Simulation summary

| compound | symmetry | case | theory | surface energy [J m⁻²] |
|---|---|---|---|---|
| rhombohedral LaAlO₃ | R3̄c | (112̄0) surface, 10.7 Å film | r²SCAN | 1.5 |